Simulation summary

Ca8N2P2TeSe (Amm2) by optB88-vdW (remark: doubtful: it includes the strain energy of another functional's geometry) -> formation energy referenced to the Cmcm phases of Ca4NPTe and Ca4NPSe 2.547 meV atom⁻¹